DFT results

With ωB97M-V//r2SCAN+rVV10, we obtain for the reaction O-H* + Ru(EtCp)2 → O-Ru(EtCp)* + EtCpH (Ru(EtCp)2 = bis(ethylcyclopentadienyl)ruthenium) at a full inhibitor layer of pivalic acid (bound by tBuCOOH + OH* → C5H9O2* + H2O; 0.7 per nm²) on SiOCH, modeled as methylated amorphous SiO2 with 2.8 Si-CH3 and 1.4 OH per nm² (1.45 nm² cell) (remark: not checked against measurements; one patch of a glass that a learned potential made; the slab may have a lower form) a TS energy relative to separated reactants of 2.01 eV, an activation energy from the adsorbed state of 2.87 eV, an inhibitor-induced shift in transition-state energy (inhibited minus uninhibited surface, each at its best site) of 0.57 eV, a reaction energy to the adsorbed products, relative to the separated reactants of 1.14 eV and a reaction energy from the separated reactants to the separated products of 2.39 eV.